DFT results

At the DFT (PBE) level, rock-salt GeSe (Fm-3m) shows a longitudinal speed of sound in a polycrystal of 4.594 km/s, a transverse speed of sound in a polycrystal of 2.821 km/s and an elastic Debye temperature of 327.8 K.

In the lab, unstrained PdCu3 (disordered fcc (A1), Fm-3m) shows a Debye temperature of 323 K (calorimetric). At the EAM (force field) level, L12 PdCu3 (Pm-3m, no. 221) (in the AuCu3 lattice) shows a longitudinal speed of sound in a polycrystal of 3.894 km/s, a transverse speed of sound in a polycrystal of 1.557 km/s and an elastic Debye temperature of 222.3 K.